First-principles data

r²SCAN+U gives monoclinic SrAc2MoO6 in P21/c a magnetization M of 0.0 μB/atom.
r²SCAN+rVV10 predicts that Li2CuSb in F-43m has a volume of 15 Å³/atom.
isotropic Eliashberg theory in r²SCAN predicts that YNiB2 in Pnma (spin-orbit: if heavy) has a Tc (iso. Eliashberg, r2SCAN, incl. any SOC correction) of 3.7 K.
r2SCAN predicts that LiTb4Ga6Al6 in Im-3m has a modulus of elasticity in shear of 51 GPa and a Young's modulus of elasticity of 124 GPa.
r²SCANh, of the electrons alone, at long wavelengths gives orthorhombic In2Al3As5 in Imm2 a birefringence of 0.011 and a refractive index n of 3.000.
r²SCAN+rVV10 predicts that rhombohedral TlNbI3Br3 in R3 has an incompressibility of 11 GPa.
Boltzmann equation in r²SCAN predicts that rhombohedral VCr2MnAl in R3m (temperature: 300) (remark: without scattering by spins) has a mean phonon thermal conductivity at 300 K calculated with the r2SCAN functional of 43.6 W/(m K), a smallest principal value of the lattice thermal conductivity tensor at 300 K from the Boltzmann transport equation with r²SCAN of 41.20 W/(m K) and a ratio of largest to smallest principal lattice thermal conductivity at 300 K from the phonon Boltzmann equation at the r²SCAN level of 1.09.
HSE06 gives orthorhombic InSiPS in Pmn21 a min[E_CB2(k) − E_CB1(k)] for k near the CBM (HSE06, up to 5 eV) of 0.38 eV and a HSE06 limited electron DOS mass of 0.54 m_e.
r2SCAN predicts that the (10-10) surface plane of hexagonal Zr5Al3C in P63/mcm has a surface formation energy of 1.7 J/m2.
r2SCAN predicts that MnFeSi4 in P4/mmm has a modulus of elasticity in shear of 115 GPa and a Young's modulus of elasticity of 288 GPa.
r2SCAN predicts that orthorhombic ZnGaGeN3 in C2221 has a magnetization M of 0.0 μB/atom.
r²SCAN, Reuss's bound at 300 K predicts that cubic Al16SiSb15 in I-43m has a r2SCAN Reuss-averaged bulk modulus at 300 K of 54.8 GPa.
r²SCAN with spin-orbit coupling, by independent particles and with the shift to HSE06's gap, at long wavelengths predicts that tetragonal Zn10Si9As12P4Te4 in I-4 (gap: HSE06, wavelength: 800, thickness: 500) has a static refractive index (independent-particle approximation with spin-orbit coupling) of 3.18 and a static birefringence Δn (IPA, with SOC) of 0.013.
r2SCAN gives the (100) surface plane of orthorhombic AlAsO4 in Cmmm a surface formation energy of 0.7 J/m2.
HSE06 gives hexagonal Zn(NO2)F3 in P63/m a calculated band-gap energy of 4.8 eV.
r2SCAN predicts that the (100) surface plane of orthorhombic MgAl2SiAs4 in Pmn21 has a surface formation energy of 0.7 J/m2.
r2SCAN gives trigonal Ag2ZnPtO4 in P-31m (temperature: 300, grain: 50) a phonon thermal conductivity κph in the direction where it is highest, from the Boltzmann equation with r2SCAN at 300 K of 10.28 W/(m K), a r2SCAN-BTE orientationally averaged lattice thermal conductivity at 300 K in the isotopically pure limit of 10.03 W/(m K), a r2SCAN BTE 4ph share of heat-carrying phonon scattering at T = 300 K of 17.7 %, a MFP below which phonons contribute 50% of κ_lat at 300 K (r²SCAN, BTE) of 93.4 nm, an a-axis lattice thermal conductivity at 300 K (r2SCAN, phonon BTE) of 9.73 W/(m K) and a κL along b at 300 K (r2SCAN, phonon BTE) of 9.73 W/(m K).
r²SCAN with the gap of HSE06, with independent particles predicts that rutile (TiO2) has a maximum refractive index over all polarization directions at a wavelength of 450 nm of 2.82.
r2SCAN predicts that the (120) surface plane of perovskite NaSbO3 in Pnma has a surface formation energy of 1.4 J/m2.
r2SCAN gives the (010) surface of LuGa2Al in Cmcm an E_vac − EF of 4.5 eV.
r2SCAN predicts that the (100) surface of In3O4 in Fd-3m has an E_vac − EF of 3.6 eV.
r²SCAN+rVV10 gives trigonal MgCdS2 in P3m1 (temperature: 300) a phonon thermal conductivity κph in the direction where it is highest, from the Boltzmann equation with r2SCAN at 300 K of 9.90 W/(m K), a r2SCAN-BTE orientationally averaged lattice thermal conductivity at 300 K in the isotopically pure limit of 7.94 W/(m K), a r2SCAN BTE 4ph share of heat-carrying phonon scattering at T = 300 K of 16.4 %, a MFP below which phonons contribute 50% of κ_lat at 300 K (r²SCAN, BTE) of 32.7 nm, an a-axis lattice thermal conductivity at 300 K (r2SCAN, phonon BTE) of 9.90 W/(m K) and a κL along b at 300 K (r2SCAN, phonon BTE) of 9.90 W/(m K).
r²SCAN+U gives monoclinic Cu2MnTi2O8 in C2 (remark: the magnetic order is undecided) a maximum atomic magnetic moment μ_max of 2.55 Bohr magnetons, a saturation magnetic polarisation Js of 0.00 T and an E(lowest non-FM order) − E(FM) of -22 meV per magnetic atom.
r²SCAN+U predicts that MnRhO4 in P-421m has a calculated density of 6.25 g/cm^3 and a total DOS at the Fermi energy of 0.069 per eV per atom.